Simulation summary

Li3POSe3 (space group Cm) by GGA-PBEsol => orientationally averaged effective hole mass (harmonic average) 0.991 m₀, Voigt–Reuss–Hill shear modulus 13.40 GPa, modulus of elasticity (Hill average) 34.88 GPa, ν_VRH 0.302, polycrystalline longitudinal elastic wave velocity v_l 3.766 km/s
In2Au (space group Fm-3m), uniaxially strained by +0.8% along [111] by r2SCAN+SOC => mean density of states in a window of roughly ±0.2 eV centred on E_F 0.327 states/eV per atom, ⟨v_F⟩ 11.48 10⁵ m/s, ΔE vs. the undeformed cell 0.041 meV/atom, uniaxial stress (+ tensile, − compressive) 0.228 GPa
NbWSiGe (space group Pmm2) by HSE => mean density of states in a window of roughly ±0.2 eV centred on E_F 0.462 states/eV per atom
monoclinic WZnO4, uniaxially strained by +2.4% along [001] by r²SCAN => maximum distance from W to its first-shell neighbors 2.138 Å, average lateral strain -0.817 %